First-principles data

## BaAg2GeS2Te2 (C2, #5)
PET-MAD-S 1.6 (machine-learned potential) results
formation energy from the elements: -0.77 eV atom⁻¹

## ordered CdS0.75Se0.25 (I4/mmm, #139)
PET-MAD-S 1.6 (machine-learned potential) results
formation energy from the elements: -0.72 eV atom⁻¹

## LaAgCuAl3 (P-6m2, #187)
HSE results
remark: doubtful: it includes the strain energy of another functional's geometry
formation energy from the elements: -0.46 eV atom⁻¹

## In2CuSn (Pm, #6)
MS-B86bl results
remark: doubtful: it includes the strain energy of another functional's geometry
formation energy from the elements: 0.05 eV atom⁻¹

## NbMoSi (Ima2, #46)
r²SCAN results
formation energy from the elements: -0.47 eV atom⁻¹

## BaGaAlS4 (P4/nbm)
HSE results
formation energy from the elements: -1.49 eV atom⁻¹

## WRuCo2 (P4/mmm, #123)
GGA-PBEsol results
formation energy from the elements: -0.06 eV atom⁻¹

## Ru2Ag (P-6m2, #187)
r²SCAN results
formation energy from the elements: 0.32 eV atom⁻¹

## RbCl2 (I4/mmm, #139)
optB88-vdW results
formation energy from the elements: -1.62 eV atom⁻¹

## LaMgPd2Zn (I-4m2, #119)
PET-MAD-S 1.6 (machine-learned potential) results
formation energy from the elements: -0.70 eV atom⁻¹

## AsSe4SF (P1, #1)
HSE06+D3(BJ) results
formation energy from the elements: -0.34 eV atom⁻¹

## PSe2S3F (P1)
RPA@r2SCAN results
remark: doubtful: it includes the strain energy of another functional's geometry
formation energy from the elements: -0.40 eV atom⁻¹

## Mg2CdZn2S5 (I-4m2)
r2SCAN+D3(BJ) results
remark: doubtful: it includes the strain energy of another functional's geometry
formation energy from the elements: -1.25 eV atom⁻¹

## potassium bifluoride (R-3m, #166)
RPA@r2SCAN results
formation energy from the elements: -2.36 eV atom⁻¹
measured: KHF2 (I4/mcm): formation enthalpy = -219.98 kcal/mol (298 K)

## Al2B5N6P (R3m)
GGA-PBEsol results
formation energy from the elements: -0.82 eV atom⁻¹

## Pb4CdSe5 (I4/m, #87)
PET-OMat-S (machine-learned potential) results
formation energy from the elements: -0.54 eV atom⁻¹

## GaBi3SeTe5 (Pm, #6)
r2SCAN+SOC results
remark: doubtful: it includes the strain energy of another functional's geometry
formation energy from the elements: -0.21 eV atom⁻¹

## Zr3S4Se2 (P3m1, #156)
HSE06+D3(BJ) results
formation energy from the elements: -1.76 eV atom⁻¹

## magnesium indium oxide (Cmcm, #63)
r²SCAN results
formation energy from the elements: -2.03 eV atom⁻¹

## PbSi4C4Sn (P3m1)
optB88-vdW results
remark: doubtful: it includes the strain energy of another functional's geometry
formation energy from the elements: 0.22 eV atom⁻¹

## Ba2CaScSb2 (P-4m2)
WC results
remark: doubtful: it includes the strain energy of another functional's geometry
formation energy from the elements: -0.79 eV atom⁻¹

## CsZnP (P63/mmc, #194)
TM results
formation energy from the elements: -0.38 eV atom⁻¹

## Zn2Si (Fm-3m, #225)
RPA@r2SCAN results
formation energy from the elements: 0.15 eV atom⁻¹

## Ti4Pt4Pb3Si (Pmm2)
PET-OMat-S (machine-learned potential) results
formation energy from the elements: -0.60 eV atom⁻¹

## Zn4SSe2Te (Pmm2, #25)
GGA-PBEsol results
formation energy from the elements: -0.61 eV atom⁻¹

## SrP (P-6m2, #187)
r²SCAN results
formation energy from the elements: -1.19 eV atom⁻¹

## half-Heusler CuMgBi
RPA@r2SCAN results
remark: doubtful: it includes the strain energy of another functional's geometry
formation energy from the elements: -0.20 eV atom⁻¹

## cobalt carbodiimide (P63/mmc, #194)
r²SCAN results
formation energy from the elements: 0.18 eV atom⁻¹

## SnSbSe3 (R-3)
optB88-vdW results
formation energy from the elements: -0.28 eV atom⁻¹

## MnHgCl2 (C2/m, #12)
WC results
remark: doubtful: it includes the strain energy of another functional's geometry
formation energy from the elements: -0.69 eV atom⁻¹

## CsRbSb2STe3 (P1, #1)
r2SCAN+D3(BJ)-ATM results
remark: doubtful: it includes the strain energy of another functional's geometry
formation energy from the elements: -0.67 eV atom⁻¹

## Cd3InAlS6 (R3m)
HSE06+D3(BJ) results
formation energy from the elements: -0.80 eV atom⁻¹